| Crystal | System | Theory | Remark | Result |
|---|---|---|---|---|
| amorphous phase of In-Ga-Zn-O with 2:1:2 cation stoichiometry | O atom (bonded to 1 In and 3 Zn at 1.91 to 2.15 Å), undefected host, quenched structure no. 3 | LAK on r2SCAN geometries | such values missed their lab check; a learned potential made the glass; the sign means little, as η is near 1 | C_Q (e²qQ/h) of ¹⁷O 2.34 MHz |
| amorphous form of InGaZnO4 | O atom (bonded to 4 In; 3.88 Å from the defect) at interstitial H (charge -1; as a hydroxyl; nearest metals Ga at 2.5 Å, In at 2.6 Å, Zn at 2.8 Å, Zn at 2.9 Å and In at 3.1 Å) | r2SCAN | such values missed their lab check; a learned potential made the glass; it may ionize in a larger cell; metals trap two of the electrons, and in HSE06 such forms are almost never as stable as charge +1 | C_Q (e²qQ/h) of ¹⁷O 2.41 MHz; EFG asymmetry parameter η 0.71 |
| amorphous In-Ga-O with In:Ga = 3:1 | O atom (bonded to 2 In and 1 Ga; to 3 In and 1 Ga without the defect; 2.52 Å from the defect) at an O vacancy holding one H (charge -1; as H on metal; the missing O was bonded to 2 In and 1 Ga; nearest metals In at 2.0 Å, In at 2.0 Å, In at 3.4 Å, In at 3.4 Å and In at 3.5 Å) | r2SCAN | such values missed their lab check; a learned potential made the glass; metals trap two of the electrons, and in HSE06 such forms are almost never as stable as charge +1 | C_Q (e²qQ/h) of ¹⁷O 3.45 MHz; EFG asymmetry parameter η 0.32 |
| amorphous phase of In-Ga-Zn-O with 1:3:6 cation stoichiometry | O atom (bonded to 2 Ga and 2 Zn; 3.30 Å from the defect) at an O vacancy (charge 0; the missing O was bonded to 1 Ga and 2 Zn; nearest metals Zn at 1.6 Å, Ga at 1.6 Å, Zn at 2.2 Å, Zn at 2.6 Å and Ga at 3.3 Å) | LAK on r2SCAN geometries | such values missed their lab check; a learned potential made the glass; the sign means little, as η is near 1 | C_Q (e²qQ/h) of ¹⁷O -2.81 MHz |